crystal	symmetry	theory	volume [Å³ per atom]
triclinic ordered Ge2Te0.5Se0.5S2	No. 1	r2SCAN meta-GGA	34.4